Simulation summary

We ran rev-vdW-DF2 on Ta in place of one Zr atom 4.6 Å below the Si-terminated ZrSi2(021) surface (axes c < a < b) (remark: this method missed its lab check on pure metals) and found that its reaction energy ΔE for host + Ta(s) → Ta-substituted host + Zr(s) is 1.10 eV. We ran RPBE on rescaled rev-vdW-DF2 geometries on a substitutional indium impurity on a host site 2.3 Å below the stepped (321) face of molybdenum (remark: the same calculation in rev-vdW-DF2 missed its lab check on pure metals) and found that its substitution energy of In for Mo (In referenced to gas-phase InH3 minus 3/2 H2, Mo to solid Mo) is -0.33 eV and its solute segregation energy (zero at the corresponding site 4.0 Å deep, negative where this site is more stable) is 0.25 eV. We ran RPBE on rescaled rev-vdW-DF2 geometries on Ti substituting for one Si atom at a depth of 4.4 Å in Si-terminated tetragonal WSi2(112) (remark: the same calculation in rev-vdW-DF2 missed its lab check on pure metals) and found that its reaction energy ΔE for host + Ti(s) → Ti-substituted host + Si(s) is 0.61 eV. We ran r2SCAN+rVV10 on rescaled rev-vdW-DF2 geometries on Ag in place of one Rh atom 0.7 Å below the stepped Rh(211) surface (remark: the same calculation in rev-vdW-DF2 missed its lab check on pure metals; the slab may have a lower magnetic state) and found that its reaction energy ΔE for host + Ag(s) → Ag-substituted host + Rh(s) is 0.10 eV and its solute segregation energy (zero at the corresponding site 4.5 Å deep, negative where this site is more stable) is -1.08 eV.